Calculated properties

crystal; symmetry; method; result; lab value
A15 iron; -; r2SCAN; "ρ 7.72 g/cm³; energy above the convex hull of competing phases 81 meV/atom; cohesive energy of the solid 4.58 eV atom⁻¹; electronic DOS g(E_F) 0.85 per eV per atom"; Fe (Im-3m): density = 7870 kg/m³ (at STP), cohesive energy = 99.3 kcal/mol (298 K)
NaLaCo2O5; P21/m; r²SCAN+U; "ρ 5.91 g/cm³; energy above the convex hull of competing phases 30 meV/atom"; -
cubic La₃TlO₆; Ia-3; r2SCAN; "ρ 6.75 g/cm³; energy above the convex hull of competing phases 80 meV/atom; cohesive energy of the solid 5.98 eV atom⁻¹"; -
NbAs; I41md; r2SCAN; "ρ 7.92 g/cm³; energy above the convex hull of competing phases -107 meV/atom; cohesive energy of the solid 5.44 eV atom⁻¹; electronic DOS g(E_F) 0.06 per eV per atom"; density = 7.93 g/cm³ (tetragonal)
tetragonal TaAsO₄; I-4; r2SCAN; "ρ 5.99 g/cm³; energy above the convex hull of competing phases 29 meV/atom"; -
rhombohedral AlBe₃N₃; R-3; r2SCAN; "ρ 3.13 g/cm³; cohesive energy of the solid 5.39 eV atom⁻¹"; -
cubic Mo₃Ir₂O₁₂; P2₁3; r²SCAN+U; "ρ 4.82 g/cm³; energy above the convex hull of competing phases 72 meV/atom"; -
tetragonal ThY₂GeON₄; I4/mcm; r2SCAN; "ρ 7.96 g/cm³; energy above the convex hull of competing phases 7 meV/atom; cohesive energy of the solid 6.29 eV atom⁻¹"; -
Nb2RePtB5; P-3m1; r2SCAN; "ρ 11.20 g/cm³; energy above the convex hull of competing phases 178 meV/atom; cohesive energy of the solid 6.82 eV atom⁻¹; electronic DOS g(E_F) 0.39 per eV per atom"; -
orthorhombic InPtPdNa₂; Imm2; r²SCAN+rVV10; "ρ 7.27 g/cm³; cohesive energy of the solid 3.39 eV atom⁻¹; electronic DOS g(E_F) 0.29 per eV per atom"; -
tetragonal NbThGe; P4/nmm; r2SCAN; "ρ 9.65 g/cm³; energy above the convex hull of competing phases 4 meV/atom; cohesive energy of the solid 6.01 eV atom⁻¹; electronic DOS g(E_F) 0.59 per eV per atom"; -
Li5Ni2Co3O10; P-1; r2SCAN; "ρ 5.01 g/cm³; energy above the convex hull of competing phases 5 meV/atom; cohesive energy of the solid 4.66 eV atom⁻¹"; -
hexagonal Sn₂Zn₃Ni₂; P6₃/mmc; r2SCAN; "ρ 7.52 g/cm³; energy above the convex hull of competing phases 112 meV/atom; cohesive energy of the solid 2.97 eV atom⁻¹; electronic DOS g(E_F) 0.37 per eV per atom"; -
W5Ge3; P4/nmm; r2SCAN; "ρ 15.39 g/cm³; energy above the convex hull of competing phases 89 meV/atom; cohesive energy of the solid 6.35 eV atom⁻¹; electronic DOS g(E_F) 0.21 per eV per atom"; -
orthorhombic CaGe₂O₅; Pbcn; r2SCAN; "ρ 5.01 g/cm³; energy above the convex hull of competing phases 90 meV/atom; cohesive energy of the solid 5.20 eV atom⁻¹"; CaGe2O5 (phase not stated): density = 4.86 g/cm³
hexagonal zinc telluride; P6₃mc; r²SCAN+rVV10; "ρ 5.70 g/cm³; energy above the convex hull of competing phases 6 meV/atom; cohesive energy of the solid 2.62 eV atom⁻¹"; "ZnTe (F-43m): cohesive energy = 2.28 eV per atom (heats of formation); ZnTe (zincblende, F-43m): density = 5.6 g/cm³ (300 K)"